First-principles data

Within DFT-r2SCAN, Zr6AlGe (P-6m2) is found to have an enthalpy of formation of -0.34 eV atom⁻¹.